First-principles data

Compound, Space group, Case, Method, Remark, Result
SiO2, "P42/mnm, #136", "rutile-type structure, in tension along [100], other stresses relaxed", DFT-r2SCAN, not checked against measurements; approximate; only a few wavevectors were tested, true stress at the first instability (by a soft phonon) 29.5 GPa; engineering tensile strain at the first instability 10.9 %
(001) silicon with Hf0.5Zr0.5O2 over an interlayer of SiO2, -, "O vacancy (charge 0; 0.1 Å into the amorphous Hf0.5Zr0.5O2 from the SiO2/Hf0.5Zr0.5O2 interface nearest the channel's lower face; nearest its centre are Si at 1.3 Å, Zr at 2.0 Å and O at 2.4 Å) in a stack", PBEsol on HSE06 geometries, atoms' shifts narrowly missed their lab check; one small model of the interface, "initial-state Si 2p binding-energy shift caused by the defect (one atom 3.5 Å from the defect's centre, the lower in value of 2 sorts there) -0.13 eV; initial-state Si 2p binding-energy shift caused by the defect (one atom 3.5 Å from the defect's centre, the higher in value of 2 sorts there) 0.00 eV; initial-state O 1s binding-energy shift caused by the defect (one atom 3.6 Å from the defect's centre) -0.10 eV; initial-state O 1s binding-energy shift caused by the defect (one atom 3.7 Å from the defect's centre) -0.09 eV; initial-state Si 2p binding-energy shift caused by the defect (one atom 3.8 Å from the defect's centre) -0.16 eV"
monoclinic Ga2O3, -, "complex of O-site N and an O vacancy defect, on the O site with 4 Ga neighbours at a mean 2.01 Å and the O site with 3 Ga neighbours at a mean 1.87 Å, net spin 1 μB at charge +2 and 0 μB at charge +1, in a metastable form at charge +1", DD-r2SCAN, "the host also self-traps holes; such barriers missed their lab check, and real ones can be far lower", classical capture barrier from the configuration-coordinate curves (hole capture at charge +1) 0.92 eV; Marcus capture barrier (hole capture at charge +1) 0.81 eV
reaction Ir(Me-amd)(CO)2* → Ir(CH3NC(CH3)NCH2)(CO)2* + H* on Ir(111) precovered with 1.9 Me-amd per nm², -, "1.61 nm² cell, Me-amd: N,N'-dimethylacetamidinate", r2SCAN+rVV10//rev-vdW-DF2, the same calculation in rev-vdW-DF2 missed its lab check on clean surfaces' barriers, "activation barrier from the adsorbed reactant 0.60 eV; energy of the transition state relative to the gas-phase reactant -3.17 eV; energy of the transition state less that on the clean surface, both relative to the gas 0.39 eV"
Al(iPr-amd)I2 adsorbed on Al/Cu-terminated η2-CuAl(001) (axes b < c < a), -, "iPr-amd: N,N'-diisopropylacetamidinate", optB88-vdW//rev-vdW-DF2, "the same calculation in rev-vdW-DF2 missed its lab check on binding energies; some starts fell apart, so it may be short-lived", harmonic free energy of adsorption at 10 Pa (200 °C) -0.56 eV; harmonic free energy of adsorption at 10 Pa (300 °C) -0.23 eV; harmonic free energy of adsorption at 10 Pa (400 °C) 0.09 eV
"dissociation of adsorbed Si3H8 into adsorbed SiH3SiHSiH3 and H on the F-covered, Si-terminated Mo3Si(110) surface (14.8 F nm⁻²)", -, 1.35 nm² cell, r2SCAN+rVV10//rev-vdW-DF2, the same calculation in rev-vdW-DF2 missed its lab check on clean surfaces' barriers; the surface itself rearranges; counts from the reactant's rearranged layer; may include a further rebuilding of the surface; it binds differently on the clean surface, "energy of the transition state less that on the clean surface, both relative to the gas 2.35 eV"
monoclinic HfO2, -, "complex of Hf-site Ca and Hf-site Ta, charge -2, spin 1/2, about C1 symmetry, nucleus: O with 3 Hf at 2.09 to 2.29 Å and 1 Ta at 2.26 Å, 2.26 Å from the atom with the most spin", r2SCAN on HSE06 geometries, -, quadrupole coupling eQVzz/h of ¹⁷O -1.12 MHz; net spin on the atom (in its Voronoi cell) 0.040 electrons
wurtzite Al0.67Sc0.33N(0001) film sandwiched between Ti-terminated TiN(111) electrodes under short-circuit conditions, -, "8 cation planes thick, ordered alloy with zigzag chains of the rarer cation, rock-salt TiN strained to fit the film, abrupt single-domain model, polarized from bottom to top, with one added H atom in the layer of cation plane 5 from the bottom, one per 55 Å², neutral cell", PBEsol with a finer k-mesh on r2SCAN+rVV10 geometries, not checked against measurements; the electrode is strained by up to 5.6%, "formation energy of the added H (relative to H2 at 0 K, uncorrected) 1.13 eV"
OH-terminated amorphous InGaZnO4 (6.9 OH nm⁻²), -, "band of the Si-O stretch of O bonded to Ga and Si (mixed with the Ga-O stretch of O bonded to Ga and Si; one mode per cell) at the reacting site before the step O-H* + O-SiMe2(NMe2)* → (O)2SiMe2* + HNMe2 (earlier: SiMe2(NMe2)2 binds at O-H and loses NMe2 as HNMe2), 1.2 nm² cell", DFT-PBEsol, "not checked against measurements; one small patch, and a learned potential made the glass", "infrared intensity (per cell, field normal to the surface) 59 km/mol"
wurtzite GaN, "P63mc, #186", "Ga-site Ru, charge 0, spin 1/2, about Cs symmetry, nucleus: Ga with 4 N at 1.94 to 1.95 Å, 3.17 Å from the atom with the most spin, mean of 2 alike", DD-PBE0 on HSE06 geometries, the isotropic part lacks core polarization, isotropic ⁶⁹Ga hyperfine coupling a -13.0 MHz; axial ⁶⁹Ga hyperfine coupling b (A∥ = a + 2b) 1.28 MHz
adsorbed CHOH on the rhodium (111) surface already bearing 1.9 methylcyclopentadienyl groups per square nanometer, -, 1.57 nm² cell, r2SCAN+rVV10//rev-vdW-DF2, the same calculation in rev-vdW-DF2 missed its lab check on clean surfaces; the slab's lower magnetic state isn't used; the clean surface's cell may differ in width, change in adsorption energy from the clean surface (positive if weaker) 0.03 eV
reaction Mo((CH3)3CN)2(N(CH3)2)2(g) + 8 O3(g) → Mo(s) + 12 CO2(g) + 15 H2(g) + 2 N2(g), -, -, r2SCAN+rVV10//rev-vdW-DF2, "this method missed its lab check, putting depositions too far uphill", electronic reaction energy -54.18 eV; reaction free energy with each gas at 1 bar (200 °C) -68.81 eV; reaction free energy with each gas at 1 bar (300 °C) -71.31 eV; reaction free energy with each gas at 1 bar (400 °C) -73.82 eV
amorphous In-Ga-Zn oxide (In:Ga:Zn = 1:3:2), -, "Zn atom (bonded to 5 O; to 4 O without the defect; 3.69 Å from the defect) at an O vacancy (charge 0; the missing O was bonded to 1 In, 2 Ga and 1 Zn; nearest metals In at 1.6 Å, Ga at 2.0 Å, Zn at 2.1 Å, Ga at 2.2 Å and Zn at 3.6 Å)", LAK on r2SCAN geometries, such values missed their lab check; a learned potential made the glass, quadrupole coupling C_Q of ⁶⁷Zn -14.5 MHz
NaTaO3 perovskite, -, "(111) film at 0% biaxial strain, space group P21/c", DD-PBE0 on r2SCAN+rVV10 geometries, not checked against measurements; functionals give different space groups, theoretical band gap 4.48 eV
V_O with added S near the a-HfO2/a-SiO2 interface, -, 0.3 Å into the amorphous HfO2 from interface 1, DFT-HSE06, one site in one model, "net spin moment (charge state -1) 1 μB; length of the S atom's shortest bond, to Si (charge state -1) 2.053 Å; intrinsic atomic orbital (IAO) charge of the S atom (charge state -1) -0.53 e; largest Hirshfeld spin of one atom, on Hf (charge state -1) 0.47 μB"
a free-standing (100) film of 6 cation layers cut from antipolar orthorhombic (Pbca) ZrO2, -, "indexed on a 10.1 × 5.3 × 5.1 Å cell, with 2 × (O added as a peroxide) on each face per 27 Å² cell", r2SCAN on r2SCAN+rVV10 geometries, not checked against measurements; the bare film is only metastable, "energy change from the bare film (per O added as a peroxide, taking up O2, negative if favorable) 0.181 eV"